Computed values

* InAs(110) covered by CoSi: r2SCAN with HSE06 band edges (remark: this method failed a lab check: a barrier's change between two contacts on one III–V crystal; this method failed a lab check: a barrier's change between two nitrides or other such compounds on Si or Ge) n-type SBH -0.491 eV, p-type SBH 0.741 eV